{"formula": "HoSmRb2Se4", "sg": "P2/m", "xc": "r2SCAN+rVV10", "electron density of states mass [m_e]": 1.1, "effective density of conduction states at 300 K [per cm³]": 2.9e+19, "distance to the next conduction band [eV]": 0.02, "hole mass [m_e]": 0.71, "hole density of states mass [m_e]": 1.4, "effective density of valence states at 300 K [per cm³]": 4.2e+19}